HfTa5Nb6 in Immm by r²SCAN -> D(EF) 1.39 per eV per atom
Sr3Sb2O in Cmcm by r2SCAN+rVV10 -> D(EF) 0.15 per eV per atom
Hf3Pd4Sb4 in Pm by r²SCAN -> D(EF) 0.14 per eV per atom
Sc2As in P-62m by r²SCAN -> D(EF) 0.49 per eV per atom
ScPdPt in Cmcm by r²SCAN -> D(EF) 0.38 per eV per atom
Cs2Au3Tl in Pmma by r²SCAN -> D(EF) 0.062 per eV per atom
BaY2In2 in P4/mbm by r²SCAN -> D(EF) 0.78 per eV per atom
MoRu3 in P-6m2 by r²SCAN -> D(EF) 0.97 per eV per atom
Nb5Ge in Cmmm by r²SCAN -> D(EF) 0.70 per eV per atom
Y5AuSb2 in Pnma by r2SCAN+rVV10 -> D(EF) 0.75 per eV per atom
PdPt6Zn5 in Immm by r²SCAN -> D(EF) 0.33 per eV per atom
MgIr2Zn3 in Cmmm by r²SCAN -> D(EF) 0.24 per eV per atom
BaSc2Bi2S in P4/mmm by r2SCAN+rVV10 -> D(EF) 0.39 per eV per atom
CaPd4AuSn2 in R-3m by r²SCAN -> D(EF) 0.35 per eV per atom
NiAu4Zn5 in P4/mmm by r²SCAN -> D(EF) 0.29 per eV per atom
InSn2Te3 in Immm by r2SCAN+rVV10 -> D(EF) 0.37 per eV per atom
HfMoAl in Imma by r²SCAN -> D(EF) 0.71 per eV per atom
Mn3Co20B6 in Fm-3m by r²SCAN -> D(EF) 0.75 per eV per atom
Cs7Au5H2 in Immm by r²SCAN -> D(EF) 0.47 per eV per atom
HfZrTa2Si2 in I4mm by r²SCAN -> D(EF) 0.40 per eV per atom
SrMn2Si2 in I4/mmm by r²SCAN -> D(EF) 0.23 per eV per atom
VFeCoNi in Pmmm by r²SCAN -> D(EF) 0.44 per eV per atom
HfTi2Pd9 in P4/mmm by r²SCAN -> D(EF) 0.28 per eV per atom
SrTaGe3 in P6_3/mmc by r²SCAN -> D(EF) 0.24 per eV per atom